Computed values

NiPrB2 (No. 38) was studied in DFT-r2SCAN (remark: not the ground state), where its magnetic moment equals 0.55 μB per atom.

ZnHgCd2Se4 (No. 8) was studied in DFT-HSE06, where its lattice constant a equals 14.17 Å, its lattice constant b equals 4.264 Å, its lattice constant c equals 7.404 Å, its density equals 6.079 g/cm³, its mean distance to the nearest neighbour equals 2.567 Å and its β of the conventional cell equals 99.87 °.

Ba2CaS3 (Immm) (on the lattice of Ba2SrS3) was studied in DFT-PBEsol, where its mean distance to the nearest neighbour equals 3.036 Å and its mean distance from the Ca site to its 6 nearest neighbours equals 3.013 Å.

NaCs2AsBr2Cl4 (No. 139) was studied in MACE-MPA-0 (machine-learned potential) (remark: doubtful: the cell and its end members may not have kept one structure), where its energy of mixing from Cs2NaAsBr6 and Cs2NaAsCl6 in the Fm-3m structure equals 4.563 meV/atom.

In6P3AsSb2 (No. 156) (-0.5% [1-100] uniaxial strain) was studied in DFT-PBEsol, where its energy relative to the unstrained cell equals 0.082 meV/atom and its uniaxial stress, positive in tension equals -0.258 GPa.

Within DFT (LDA), FeGa2 (Fm-3m) (remark: not the ground state; doubtful) is found to have a density of states within about 0.4 eV of the Fermi level of 0.924 states/eV per atom, a shear modulus (Hill average) of 45.98 GPa, a Young's modulus (Hill average) of 124.3 GPa, a highest zone-centre vibration of the computed cell of 278.2 cm⁻¹, a Poisson's ratio (Hill average) of 0.352 and a longitudinal speed of sound in a polycrystal of 5.175 km/s.

Within PBE0, MgSn4Se5 (C2/m) is found to have a theoretical band gap of 0.82 eV.

ZnCoSr2O2Se2 (No. 156) was studied in DFT-r2SCAN (remark: not the ground state), where its electron effective mass equals 2.10 electron masses.

Within DFT-r2SCAN, TaO (No. 166) (at 8 GPa) is found to have a change in volume of -2.722 %.

Within GFN1-xTB (tight binding), Si2C3 (No. 12) is found to have a volume of 10.4 Å³ per atom.

Hf2CSi (Pmn21) was studied in DFT-PBEsol, where its elastic Debye temperature equals 314.4 K.

SnSr2I6 (No. 12) was studied in DFT (LDA), where its electron effective mass equals 0.67 electron masses.

Within DFT-HSE06, chalcopyrite ZnSiP2 ((100) biaxial strain, ε = +1%) is found to have a theoretical band gap of 2.07 eV. Experimentally, unstrained ZnSiP2 (chalcopyrite, I-42d) has a band gap of 2.07 eV (298 K, pseudodirect, possibly indirect).

PdLaAs (No. 216) was studied in DFT-r2SCAN, where its hole mass (harmonic mean over directions) equals 0.181 m_e.

Within DFT-r2SCAN, NaNCO (No. 63) is found to have a theoretical smallest direct gap of 5.252 eV.

Within PET-OMat-S (machine-learned potential), GaAl3N3P (Amm2) is found to have a bulk modulus of 138 GPa.